First-principles data

LaCo3 (space group R-3m), double counting: fixed, kelvin: 600 / PBEsol+DMFT at 600 K with a fixed double counting, paramagnetic / energy gap from paramagnetic DMFT 0.0 eV / correlation-induced mass enhancement calculated with DMFT 2.3 / Sommerfeld constant per formula unit calculated within DMFT 72.3 mJ/(mol K²) / largest PM-state long-lived site magnetic moment along one axis calculated with DMFT 0.8 μ_B / maximum root-mean-square z component of the instantaneous local moment in DMFT 1.62 μ_B
NiV2S4 (space group C2/m), double counting: fixed, kelvin: 600 / PBEsol+DMFT at 600 K with a fixed double counting, paramagnetic / energy gap from paramagnetic DMFT 0.0 eV / correlation-induced mass enhancement calculated with DMFT 2.2 / Sommerfeld constant per formula unit calculated within DMFT 43.3 mJ/(mol K²) / largest PM-state long-lived site magnetic moment along one axis calculated with DMFT 1.0 μ_B / maximum root-mean-square z component of the instantaneous local moment in DMFT 2.07 μ_B
BaLaMnO4 (space group I4mm), double counting: following, kelvin: 600 / PBEsol+DMFT at 600 K, paramagnetic / energy gap from paramagnetic DMFT 0.6 eV / largest PM-state long-lived site magnetic moment along one axis calculated with DMFT 3.9 μ_B / maximum root-mean-square z component of the instantaneous local moment in DMFT 3.95 μ_B
FeNiP (space group P-62m), double counting: fixed, kelvin: 600 / PBEsol+DMFT at 600 K with a fixed double counting, paramagnetic / energy gap from paramagnetic DMFT 0.0 eV / correlation-induced mass enhancement calculated with DMFT 3.0 / Sommerfeld constant per formula unit calculated within DMFT 36.7 mJ/(mol K²) / largest PM-state long-lived site magnetic moment along one axis calculated with DMFT 1.3 μ_B / maximum root-mean-square z component of the instantaneous local moment in DMFT 2.07 μ_B
ScMnBe4 (space group F-43m), double counting: fixed, kelvin: 600 / PBEsol+DMFT at 600 K with a fixed double counting, paramagnetic / energy gap from paramagnetic DMFT 0.0 eV / largest PM-state long-lived site magnetic moment along one axis calculated with DMFT 2.2 μ_B / maximum root-mean-square z component of the instantaneous local moment in DMFT 2.67 μ_B
NaRuO2 (space group Fd-3m), double counting: following, kelvin: 600 / PBEsol+DMFT at 600 K, paramagnetic / energy gap from paramagnetic DMFT 0.0 eV / correlation-induced mass enhancement calculated with DMFT 2.8 / Sommerfeld constant per formula unit calculated within DMFT 84.1 mJ/(mol K²) / largest PM-state long-lived site magnetic moment along one axis calculated with DMFT 0.8 μ_B / maximum root-mean-square z component of the instantaneous local moment in DMFT 1.38 μ_B
Ni3MnO4 (space group I4/mmm), double counting: following, kelvin: 600 / PBEsol+DMFT at 600 K, paramagnetic / energy gap from paramagnetic DMFT 3.6 eV / largest PM-state long-lived site magnetic moment along one axis calculated with DMFT 4.8 μ_B / maximum root-mean-square z component of the instantaneous local moment in DMFT 4.82 μ_B
MgMnRh2 (space group Fm-3m), double counting: fixed, kelvin: 600 / PBEsol+DMFT at 600 K with a fixed double counting, paramagnetic / energy gap from paramagnetic DMFT 0.0 eV / largest PM-state long-lived site magnetic moment along one axis calculated with DMFT 3.8 μ_B / maximum root-mean-square z component of the instantaneous local moment in DMFT 3.92 μ_B
Sc2MnGa6 (space group Fm-3m), double counting: fixed, kelvin: 600 / PBEsol+DMFT at 600 K with a fixed double counting, paramagnetic / energy gap from paramagnetic DMFT 0.0 eV / largest PM-state long-lived site magnetic moment along one axis calculated with DMFT 2.2 μ_B / maximum root-mean-square z component of the instantaneous local moment in DMFT 2.71 μ_B
BaRhO3 (space group Pm-3m), double counting: following, kelvin: 600 / PBEsol+DMFT at 600 K, paramagnetic / energy gap from paramagnetic DMFT 0.0 eV / correlation-induced mass enhancement calculated with DMFT 1.5 / Sommerfeld constant per formula unit calculated within DMFT 14.6 mJ/(mol K²) / largest PM-state long-lived site magnetic moment along one axis calculated with DMFT 0.4 μ_B / maximum root-mean-square z component of the instantaneous local moment in DMFT 1.36 μ_B
Y2CuO4 (space group I4/mmm), double counting: following, kelvin: 600 / PBEsol+DMFT at 600 K, paramagnetic / energy gap from paramagnetic DMFT 0.0 eV / largest PM-state long-lived site magnetic moment along one axis calculated with DMFT 0.3 μ_B / maximum root-mean-square z component of the instantaneous local moment in DMFT 0.81 μ_B
Ba2Fe4Cr2O11 (space group R3), double counting: following, kelvin: 600 / PBEsol+DMFT at 600 K, paramagnetic / energy gap from paramagnetic DMFT 2.6 eV / largest PM-state long-lived site magnetic moment along one axis calculated with DMFT 4.7 μ_B / maximum root-mean-square z component of the instantaneous local moment in DMFT 4.71 μ_B
LiNi3Ga2O8 (space group R-3m), double counting: following, kelvin: 600 / PBEsol+DMFT at 600 K, paramagnetic / energy gap from paramagnetic DMFT 0.0 eV / maximum root-mean-square z component of the instantaneous local moment in DMFT 1.35 μ_B
RbCoO2 (space group I-42d), double counting: following, kelvin: 600 / PBEsol+DMFT at 600 K, paramagnetic / energy gap from paramagnetic DMFT 1.8 eV / largest PM-state long-lived site magnetic moment along one axis calculated with DMFT 3.6 μ_B / maximum root-mean-square z component of the instantaneous local moment in DMFT 3.67 μ_B
LiVTe2 (space group C2/m), double counting: fixed, kelvin: 600 / PBEsol+DMFT at 600 K with a fixed double counting, paramagnetic / energy gap from paramagnetic DMFT 0.0 eV / correlation-induced mass enhancement calculated with DMFT 4.4 / Sommerfeld constant per formula unit calculated within DMFT 62.8 mJ/(mol K²) / largest PM-state long-lived site magnetic moment along one axis calculated with DMFT 2.4 μ_B / maximum root-mean-square z component of the instantaneous local moment in DMFT 2.73 μ_B
CsVF3 (space group P63/mmc), double counting: following, kelvin: 600 / PBEsol+DMFT at 600 K, paramagnetic / energy gap from paramagnetic DMFT 3.9 eV / largest PM-state long-lived site magnetic moment along one axis calculated with DMFT 2.9 μ_B / maximum root-mean-square z component of the instantaneous local moment in DMFT 2.98 μ_B